First-principles data

Q: What does LAK on r²SCAN geometries give for an O atom (bonded to 1 Ga and 2 Zn at 1.81 to 1.97 Å) in amorphous InGaZnO4 (quenched structure 8, no defects) (remark: such values missed their lab check; a learned potential made the glass)?
A: The oxygen-17 quadrupolar coupling C_Q is 5.88 MHz.

Q: What does ωB97M-V//r²SCAN+rVV10 give for the reaction HfCl4 → HfCl3* + Cl* (opening one of the surface's Si-O bonds) on amorphous SiO2 bearing 4.1 fluorine atoms per square nanometer (surface cell area 1.45 nm²) (remark: not checked against measurements; one patch of a glass that a learned potential made; the slab has a lower form)?
A: The energy of the adsorbed products relative to the separated reactants is -0.64 eV.